crystal, symmetry, case, theory, result
Zn2Ge2Bi3As, No. 5, on the lattice of Zn2Sn2Bi3As, r2SCAN, ⟨d_NN⟩ 2.643 Å; average nearest-neighbor distance at the 4-coordinate Ge site 2.767 Å
RbZn4P2Bi, No. 166, on the lattice of RbCd4P2Bi, r2SCAN, ⟨d_NN⟩ 2.678 Å; mean first-shell distance ⟨R⟩ for the Zn site 2.554 Å
ordered CdS0.2Te0.8, No. 160, "+1.6% uniaxial strain along [1-100], other dimensions held", HSE06, ⟨d_NN⟩ 2.761 Å; shortest Cd–neighbor distance in the first coordination shell 2.555 Å; maximum distance from Cd to its first-shell neighbors 2.847 Å
TaTe2, P63/mmc, on the lattice of VTe2, r2SCAN+rVV10, ⟨d_NN⟩ 2.779 Å; average nearest-neighbor distance at the 6-coordinate Ta site 2.779 Å
WO3, P-421m, "+1.5% biaxial strain in the (001) plane, other dimensions held", PBEsol, ⟨d_NN⟩ 1.797 Å; shortest W–neighbor distance in the first coordination shell 1.789 Å; maximum distance from W to its first-shell neighbors 2.103 Å
ordered Zn0.5Hg0.5Se, No. 8, "+2% uniaxial strain along [001], other dimensions held", r2SCAN, ⟨d_NN⟩ 2.529 Å; shortest Se–neighbor distance in the first coordination shell 2.462 Å; maximum distance from Se to its first-shell neighbors 2.694 Å
InSnSb, P3m1, on the lattice of AuSnSb, PBEsol, ⟨d_NN⟩ 2.893 Å; average nearest-neighbor distance at the 6-coordinate In site 2.902 Å
Ru2CoAl4, No. 166, "+2% uniaxial strain along [11-20], other dimensions held", r2SCAN, ⟨d_NN⟩ 2.508 Å; shortest Co–neighbor distance in the first coordination shell 2.507 Å; maximum distance from Co to its first-shell neighbors 2.585 Å
Na2SnTeO6, R3, "+2% uniaxial strain along [0001], other dimensions held", r2SCAN, ⟨d_NN⟩ 2.031 Å; shortest Te–neighbor distance in the first coordination shell 1.932 Å; maximum distance from Te to its first-shell neighbors 1.957 Å
Pb3CdS2Se2, No. 160, +2.4% shear strain between [11-20] and [1-100], HSE06, ⟨d_NN⟩ 2.900 Å; shortest Pb–neighbor distance in the first coordination shell 2.932 Å; maximum distance from Pb to its first-shell neighbors 3.067 Å
AlB2P2As, No. 119, "+3% biaxial strain in the (100) plane, other dimensions held", r2SCAN, ⟨d_NN⟩ 2.128 Å; shortest Al–neighbor distance in the first coordination shell 2.342 Å; maximum distance from Al to its first-shell neighbors 2.361 Å
Sr2Cd3O5, Immm, on the lattice of Sr2Zn3O5, PBEsol, ⟨d_NN⟩ 2.128 Å; mean first-shell distance ⟨R⟩ for the Cd site 2.107 Å
Nb3B4, No. 71, +4.5% shear strain between [010] and [001], r2SCAN, ⟨d_NN⟩ 2.056 Å; shortest B–neighbor distance in the first coordination shell 1.808 Å; maximum distance from B to its first-shell neighbors 1.843 Å
PdGa, No. 198, on the lattice of PdAl, r2SCAN, ⟨d_NN⟩ 2.529 Å; average nearest-neighbor distance at the 7-coordinate Ga site 2.607 Å
CoInSi, P21/m, "+3% biaxial strain in the (010) plane, other dimensions held", r2SCAN, ⟨d_NN⟩ 2.431 Å; shortest Si–neighbor distance in the first coordination shell 2.301 Å; maximum distance from Si to its first-shell neighbors 2.562 Å
PdPtSn2S8, No. 2, "+3.6% biaxial strain in the (100) plane, other dimensions held", r2SCAN+D3(BJ), ⟨d_NN⟩ 2.448 Å; shortest S–neighbor distance in the first coordination shell 2.408 Å; maximum distance from S to its first-shell neighbors 2.604 Å